Simulation summary

- the reaction cyclo[C(CHCH)CHCHCHCH]* → cyclo[C(CHC)CHCHCHCH]* + H* on Ru(10-11): rev-vdW-DF2 (remark: this method missed its lab check) activation barrier from the adsorbed reactant 0.40 eV